First-principles data

At the r²SCAN level, O4SSr (I41/amd, no. 141) shows an arithmetic mean of the Voigt and Reuss shear moduli of 20.31 GPa, an isotropic Young's modulus in the Voigt–Reuss–Hill (VRH) scheme of 55.71 GPa, a C11 of 137.9 GPa, a C12 of 9.32 GPa and a C13 of 44.97 GPa. As measured, O4SSr (celestite, Pnma) has a shear modulus of 21.4 GPa (isotropic polycrystal average).